Calculated properties

At the r2SCAN level, trigonal potassium tellurate(IV) (P-3, no. 147) (temperature: 250) shows a phonon thermal conductivity along the c axis at 250 K from r2SCAN Boltzmann transport calculations of 0.86 W m⁻¹ K⁻¹.